First-principles data

unimolecular decomposition of HfF4(NH3)(g) to HfF3(NH3)(g) and F(g) by r2SCAN-D4//ωB97X-D3(BJ) (remark: not checked against measurements) -> bond dissociation energy at 0 K 7.00 eV
gas-phase dissociation GeMe3Cl → GeMe3 + Cl by B2GP-PLYP-D3(BJ)//ωB97X-D3(BJ) (remark: not checked against measurements) -> bond dissociation energy at 0 K 4.47 eV